DFT results

When a surface Ru atom (bonded to 6 Al and 4 Ru, and to Mg of the adsorbate; level with the adsorbate-free surface's top heavy atom; one of 2 alike) beside intact adsorbed MgCp2 on pristine RuAl(110) (θ = 1.00 nm⁻²) is calculated with PBEsol ΔSCF on r2SCAN+rVV10 geometries (remark: its lab check passed, but had no case like this; partly dissociated, with a bond stretched by over 18%; at best metastable, as a reacted form is lower), the Ru 3d5/2 core-level shift with respect to the substrate line is -0.11 eV.

We ran r2SCAN ΔSCF on r2SCAN+rVV10 geometries on a Ru atom (in O2Ru; bonded to 2 O, and to 2 Ti of the surface) of reacted RuO4 (split into ORu (on Ti) and 3 × O (on Ti)) on clean Ti(0001) (θ = 0.84 nm⁻²) (remark: not checked against measurements; other products may be lower; less sure for a transition metal in a compound) and found that its work-function-corrected Ru 3d5/2 binding energy shift vs. Ru with 4 bonded O neighbours in RuO₄ vapour (Φ of the adsorbate-free surface added) is -12.06 eV, its Ru 3d5/2 binding-energy shift excluding final-state relaxation, with the pre-adsorption surface work function added (reference: Ru bonded to 4 O in gas-phase RuO₄) is -7.88 eV and its final-state (FS) term of the Ru 3d5/2 CLS (ref. Ru bound to 4 O in RuO₄ gas, adsorbate-free surface WF added) is -4.18 eV.

When a Ru atom (in HORu; bonded to O, and to O of the surface) of the adsorbed product of the step O-Ru(C5H5)* + H2O + H2O → O-Ru(OH)* + CpH + H2O (earlier: RuCp2 binds at O-H and loses Cp as CpH) on (101) surface of α-cristobalite SiO₂ with a single-silanol density of 4.9 nm⁻² (θ = 0.61 nm⁻²) is calculated with HSE06 ΔSCF on r2SCAN+rVV10 geometries (remark: not checked against measurements; the product may have lower forms; less sure, as electrons probably drifted into a level that the hole pulls down; about the mean of a spin-split line; functionals disagree widely; less sure for a transition metal in a compound), the core-level Ru 3d5/2 binding-energy shift (relative to Ru bonded to 10 C in gaseous RuCp2) is 3.02 eV.

When a Ru atom (in C8H10O2Ru; bonded to 6 C, and to O of the surface) of the adsorbed product of the step Ru(dmbd)(CO)3 → Ru(dmbd)(CO)2* + CO* (dmbd = 2,3-dimethylbutadiene) on 0.25 ML O(fcc)/Pt(111)-(2×2) (θ = 0.94 nm⁻²) is calculated with RPBE ΔSCF on r2SCAN+rVV10 geometries (remark: not checked against measurements; the program warned about the relaxation's electronic state; the product may have lower forms; less sure for a transition metal in a compound), the core-level Ru 3d5/2 binding-energy shift (relative to Ru bonded to 7 C in gaseous Ru(dmbd)(CO)3, after adding the adsorbate-free surface's work function) is -1.13 eV.

We ran r2SCAN ΔSCF on r2SCAN+rVV10 geometries on a Ru atom (in HO4Ru; bonded to H and 4 O, and to 2 Si of the surface) of reacted RuO4 (split into HO3Ru (with H from the slab, on Si) and O (on Si)) on Si(110) slab with every first-layer Si singly terminated by H (θ = 0.80 nm⁻²) (remark: not checked against measurements; other products may be lower; less sure for a transition metal in a compound) and found that its ΔBE(Ru 3d5/2) vs. gas-phase RuO₄ (reference Ru bonded to 4 O) is -10.25 eV, its Ru 3d5/2 BE shift, initial-state part (reference: Ru bonded to 4 O in gas-phase RuO₄) is -6.69 eV and its final-state contribution to the Ru 3d5/2 core-level shift relative to Ru bonded to 4 O in gas-phase RuO₄ is -3.56 eV.

We ran PBEsol ΔSCF on r2SCAN+rVV10 geometries on a Ru atom (in C5H5Ru; bonded to 5 C, and to 4 Ta of the surface) of the adsorbed product of the step RuCp2 → Ru(C5H5)* + C5H5* on clean Ta(110) (θ = 0.81 nm⁻²) (remark: not checked against measurements; the product may have lower forms; less sure for a transition metal in a compound) and found that its core-level Ru 3d5/2 binding-energy shift (relative to Ru bonded to 10 C in gaseous RuCp2, after adding the adsorbate-free surface's work function) is -1.36 eV.